Q: What does MS2 give for La1 O1 Sn1 (No. 129)?
A: The mean atomic volume is 22.9 Å3/atom.